a-In-Ga-O (In:Ga = 1:5) containing an H_i defect (number of atoms: 180, sample index: 2) was studied in HSE06 + transition-state theory with r2SCAN prefactors (remark: a learned potential made the glass; the activation energy is too high, to judge by measurements), where its log10 of the frequency factor D_0 for diffusion in cm²/s, charge +1, 100–400 °C equals -1.7.
O vacancy in amorphous In–Ga–Zn–O with a cation ratio In:Ga:Zn of 5:1:6 (number of atoms: 162, sample index: 2) was studied in HSE06 (relaxed in HSE06) + transition-state theory with r2SCAN prefactors (remark: a learned potential made the glass; not checked against measurements; corrected for the glass's own relaxation), where its log10 of the frequency factor D_0 for diffusion in cm²/s, charge +2, 100–400 °C equals -0.1.
interstitial H in amorphous Ga-Zn oxide (Ga:Zn = 1:2) (156-atom sample no. 1) was studied in DD-PBE0 + transition-state theory with r2SCAN prefactors (remark: a learned potential made the glass; the activation energy is too high, to judge by measurements), where its log10 of the frequency factor D_0 for diffusion in cm²/s, charge +1, 100–400 °C equals -1.8.
O vacancy in amorphous In–Ga–Zn–O with a cation ratio In:Ga:Zn of 1:1:2 (number of atoms: 162, sample index: 7) was studied in HISS + transition-state theory with r2SCAN prefactors (remark: a learned potential made the glass; not checked against measurements; corrected for the glass's own relaxation), where its log10 of the frequency factor D_0 for diffusion in cm²/s, charge +2, 100–400 °C equals -0.8.
a-In-Zn-O (In:Zn = 1:2) containing an H_i defect (number of atoms: 156, sample index: 2) was studied in HSE06 + transition-state theory with r2SCAN prefactors (remark: a learned potential made the glass; the activation energy is too high, to judge by measurements; corrected for the glass's own relaxation), where its log10 of the frequency factor D_0 for diffusion in cm²/s, charge +1, 100–400 °C equals -1.1.
oxygen vacancy in amorphous gallium–zinc oxide (Ga:Zn atomic ratio 1:5) (number of atoms: 150, sample index: 5) was studied in DD-PBE0 + transition-state theory with r2SCAN prefactors (remark: a learned potential made the glass; not checked against measurements), where its log10 of the frequency factor D_0 for diffusion in cm²/s, charge +2, 100–400 °C equals -1.2.